{"formula": "KSnBi", "sg": "P63mc", "xc": "r2SCAN+rVV10", "formation energy per atom [eV/atom]": -0.35}
{"formula": "orthorhombic LuIrSe3", "sg": "Pnma", "xc": "r²SCAN", "volume [Å³ per atom]": 20.5}
{"formula": "tetragonal SrMgSbF", "sg": "P4/nmm", "xc": "r²SCAN", "magnetic moment per atom [Bohr magnetons per atom]": 0.00}
{"formula": "CaMg2P2", "sg": "P-3m1", "xc": "r²SCAN", "ρ [g/cm3]": 2.32, "ΔE vs. competing phases [meV per atom]": -109, "atomisation energy per atom [eV/atom]": 3.60}
{"formula": "tetragonal La3MoN5", "sg": "I4/mcm", "xc": "r²SCAN", "ρ [g/cm3]": 6.85, "ΔE vs. competing phases [meV per atom]": 9, "atomisation energy per atom [eV/atom]": 5.99}
{"formula": "tetragonal YPaO4", "sg": "I41/amd", "xc": "r²SCAN", "r2SCAN-calculated ε_inf": 5.01}
{"formula": "orthorhombic Sc2MgCu2", "sg": "Cmmm", "xc": "r²SCAN", "formation energy per atom [eV/atom]": -0.20}
{"formula": "cubic NiFeF6", "sg": "Fm-3m", "xc": "r2SCAN+U", "ρ [g/cm3]": 3.49, "ΔE vs. competing phases [meV per atom]": 56, "DOS(E_F) [per eV per atom]": 0.14}